First-principles data

| Crystal | Symmetry | Method | Result |
|---|---|---|---|
| α-silver vanadium trioxide | - | DFT-HSE06 | calculated band gap 3.17 eV |
| Be3CrN4 | Pmn21 | DFT-r2SCAN | volume 8.2 Å³ per atom |
| Y2CrVO8 | F222 | the filling of voids (a learned potential's choice of filling) | Li atoms taken up per formula unit 1 |
| LiInF4 | Pbcn | DFT-HSE06 | calculated band gap 6.63 eV |